Computed values

According to HSE06+D3(BJ), HfZrVS$_{6}$ (hafnium zirconium vanadium sulfide) (R3) has a theoretical bandgap of 0.0 eV.
At the GW (G0W0@HSE06) level, PbZrN2 (R-3m) shows a theoretical bandgap of 0.4 eV.
According to HSE, C$_{14}$H$_{24}$N$_{2}$NiO$_{15}$P$_{4}$ (C2/c) (+2% biaxial strain in the (001) plane) has a theoretical bandgap of 4.0 eV.
At the TASK level, LaKF4 (P4/mmm) (on the lattice of LaAgF4) shows a theoretical bandgap of 8.6 eV.
At the HSE level, Sc4Si5Ge3 (Cm) shows a theoretical bandgap of 0.0 eV.
At the HSE06@PBE level, ZnAl2GeN4 (Pm) shows a theoretical bandgap of 3.1 eV.
According to GGA-PBEsol, BaNbS3 (Pm-3m) (+0.5% biaxial strain in the (001) plane) has a theoretical bandgap of 0.0 eV.
According to TASK, CdSnZn$_{2}$Te$_{4}$ (cadmium tin zinc telluride) (I$\bar{4}$) has a theoretical bandgap of 1.1 eV.
According to GGA-PBEsol, ZrRhAs (zirconium rhodium arsenide) (P4/nmm) has a theoretical bandgap of 0.0 eV.
At the HSE level, Li3SbSe4 (I4/mmm) shows a theoretical bandgap of 0.0 eV.
At the DSH level, C$_{4}$H$_{6}$O$_{4}$ (P2$_{1}$/c) shows a theoretical bandgap of 8.6 eV.
At the B3PW91 level, CCl$_{3}$F$_{3}$Si (C2/m) shows a theoretical bandgap of 8.2 eV.